formula; space group; system; theory; lattice parameter a [Å]; lattice constant b [Å]; lattice constant c [Å]; avg. dopant–NN distance (12 neighbors) [Å]; relative change in volume per atom [%]
Ta₃B₄; Immm, #71; Ta-site Zr (12-fold site), 1 in every 15 substituted; DFT-PBEsol; 3.129; 3.290; 14.00; 2.476; 0.800
ZrGa2-type TiAl₂; -; Ti-site Hf, 1 in every 12 substituted; DFT-PBEsol; 3.914; 12.12; 3.976; 2.853; 0.962